Calculated properties

At the HSE level, a nearest-neighbor P_Si–O_i pair in beta-trisilicon tetranitride (in its lowest form at each charge) (remark: the pair may not be bound; it may have changed its form; not checked against measurements) shows a strain-induced shift in formation energy under -2% in-plane biaxial strain on (001), q = +1, E_F = E_VBM of 129 meV.

At the one-shot HSE06 on r2SCAN+rVV10 orbitals and geometries level, a substrate-free Hf0.5Zr0.5O2 film 6 cation layers thick, cut parallel to the (001) plane of the monoclinic P21/c crystal (Hf and Zr in alternate planes, with 1 H2O taken up on each face per 27 Å² cell) (remark: the same calculation in r2SCAN+rVV10 missed its lab check) shows a surface energy σ (mean of both faces, relative to the crystal and free H2O at 0 K) of 0.43 J m-2 and a [E(slab + n H2O) − E(bare slab) − n E(H2O)]/n of -1.847 eV.

At the RPA@PBEsol//r2SCAN+rVV10 level, acetic acid adsorbed on TiN(111), with a full layer of NH in the places of the next N (coverage 1.08 per nm², intact) (remark: not checked against measurements; an idealized termination) shows a binding energy to the surface (negative if bound) of -0.44 eV.

According to collision-limit rate theory on CCSD(T)//ωB97X-D3(BJ), the gas-phase ligand exchange Ni(CH2CHCH2)Cp + Al(CH3)3 → Ni(CH3)Cp + Al(CH2CHCH2)(CH3)2 (remark: not checked against measurements; no saddle was found, and the real rate may be far lower; a large T1 diagnostic; needs a change of spin, so may be far slower) has a log10 k (upper bound, k in cm³ molecule⁻¹ s⁻¹, triplet path, high-pressure limit, 100 °C) of -30.5, a log10 k (upper bound, k in cm³ molecule⁻¹ s⁻¹, triplet path, high-pressure limit, 200 °C) of -25.5, a log10 k (upper bound, k in cm³ molecule⁻¹ s⁻¹, triplet path, high-pressure limit, 300 °C) of -22.3 and a log10 k (upper bound, k in cm³ molecule⁻¹ s⁻¹, triplet path, high-pressure limit, 400 °C) of -20.0.

At the LAK on r2SCAN geometries level, a Zn atom (bonded to 3 O; to 4 O without the defect; 2.38 Å from the defect) at an O vacancy holding two H (charge +2; as one H on metal and a hydroxyl; the missing O was bonded to 1 In and 3 Zn; nearest metals Zn at 1.9 Å, Zn at 2.0 Å, Zn at 2.4 Å, In at 2.6 Å and Ga at 3.1 Å) in amorphous oxide with a metal composition of In:Ga:Zn = 1:1:4 (remark: such values missed their lab check; a learned potential made the glass) shows a ⁶⁷Zn quadrupolar coupling constant C_Q of 48.0 MHz.

At the ωB97M-V//ωB97X-D3(BJ) level, the gas-phase dissociation IrS3⁺ (rearranged) → IrS2⁺ (rearranged) + S (remark: not checked against measurements; unsure, as CCSD(T) disagrees; spin-contaminated; lacks the spin-orbit correction; a ground state's spin is unsure) shows a 0 K dissociation energy of 3.52 eV.

According to r²SCAN, polar orthorhombic (Pca21) ZrO2 with La on 3.12% of the cation sites and F on 1.56% of the anion sites (stress-free, one quasi-random Zr31LaO63F cell, single domain, axis 1 the long one and 3 along the polarization as counted from fluorite) (remark: not checked against measurements) has a piezoelectric coefficient d33 of -2.1 pm/V, a piezoelectric coefficient d31 of -4.4 pm/V, a piezoelectric coefficient d32 of -2.7 pm/V, a piezoelectric coefficient d15 of -4.1 pm/V, a piezoelectric coefficient d24 of 8.9 pm/V and a d33,f (clamped film, along c) of -4.21 pm/V.

According to RPBE on rescaled r2SCAN geometries, interstitial hydrogen paired with off-centre substitutional sulfur on the aluminum site in aluminium (space group Fm-3m) (108-site supercell) (remark: not checked against measurements; takes r2SCAN's k-mesh correction, which is too large for this functional; may include binding to the vacancy beside S) has an E_bind for the most energetically favourable geometry found (positive if bound) of 0.319 eV.

At the LAK on r2SCAN geometries level, an O atom (bonded to 2 In and 1 Zn; to 2 In, 1 Ga and 1 Zn without the defect; 3.10 Å from the defect) at interstitial H (charge -1; as a hydroxyl; nearest metals Ga at 2.4 Å, Ga at 2.4 Å, Ga at 2.5 Å, In at 2.7 Å and In at 2.9 Å) in amorphous oxide with a metal composition of In:Ga:Zn = 1:4:1 (remark: such values missed their lab check; a learned potential made the glass; metals trap two of the electrons, and in HSE06 such forms are almost never as stable as charge +1; includes a lasting rearrangement of the glass) shows a nuclear quadrupole coupling constant C_Q of ¹⁷O of 4.55 MHz.

According to ωB97M-V/C-PCM//B3LYP-D4, the Si-N cleavage reaction in silicon nitride wet etching by aqueous OH⁻ (model cluster Si(NH2)2F-NHSiH3) (1 further explicit water, etchant at 1 mol/L, associative path) (remark: this method missed its lab check; with so few waters the separated reactants lie too high, so the etchant seems too reactive; ωB97M-V's Si-N barriers are far below those from measured etch rates) has a ΔG‡ at 25 °C (maximum rise in G from the reactants or any prior minimum) of 50.4 kJ mol⁻¹ and a log10(k_Eyring/s⁻¹) per bond at 25 °C with 1 mol/L etchant of 4.0.

At the GGA-PBEsol level, the Nb_Sc defect in scandium trialuminide (space group Pm-3m) (remark: not checked against measurements) shows a formation energy relative to the most stable Nb site in the extreme Al-rich limit, where a native defect has zero formation energy of 0.00 eV, a formation energy relative to the most stable Nb site in the extreme Sc-rich limit, where a native defect has zero formation energy of 0.56 eV and a relative formation energy of Nb (most stable site = 0) at chemical potentials midway between the two limits of 0.00 eV.

According to RPBE on r2SCAN geometries, vacancy-assisted Ru migration in Ti2AlC (space group P63/mmc) (on Al's site, paired with a vacancy of Al) (remark: not checked against measurements; a lower path may be missing; activation energies built on it missed their lab check) has a migration energy in the (001) plane of 0.84 eV and a highest transition-state energy among the impurity hops, referenced to the ground-state impurity–vacancy complex of 0.43 eV.